compound, system, method, remark, quadrupole coupling eQVzz/h of ⁷⁵As [MHz]
gallium arsenide, "Te on the As site complexed with a Ga monovacancy, charge -1, spin 1/2, about Cs symmetry, nucleus: As with 3 Ga at 2.45 Å, with the most spin", PBEsol on HSE06 geometries, "sensitive to the k-mesh; rough, as it's sensitive to the k-mesh", 29.7